| Formula | Space group | System | Functional | Result |
|---|---|---|---|---|
| Sc2SeS | R3m | (11-20) surface, 9.1 Å film | mTASK | computed bandgap 0.0 eV |
| Hg2Cd2SSe3 | P3m1, no. 156 | V_S⁰ defect, 32 atoms per supercell, pure elements as reference | MACE-MPA-0 (machine-learned potential) | formation energy 1.3 eV |